{"formula": "tetragonal Sr2Y2O5", "sg": "P4/mmm, #123", "xc": "DFT (PBEsol)", "remark": "without LO-TO splitting", "highest phonon wavenumber at q = 0 (without LO–TO splitting) [cm⁻¹]": 710}
{"formula": "α-tetrathiafulvalene (C6H4S4)", "sg": "P21/c, #14", "case": "pressurized to 2 GPa", "xc": "r2SCAN+D3(BJ)", "remark": "without LO-TO splitting", "highest phonon wavenumber at q = 0 (without LO–TO splitting) [cm⁻¹]": 3241}
{"formula": "orthorhombic FeCoNi6", "sg": "Cmcm, #63", "case": "+1% equibiaxial strain in (010), other strain components zero", "xc": "r2SCAN meta-GGA", "calculated band-gap energy [eV]": 0.0}
{"formula": "MgCdTe2", "sg": "P-4m2", "xc": "LMBJ", "hole effective mass (harmonic mean over directions) [mₑ]": 0.441}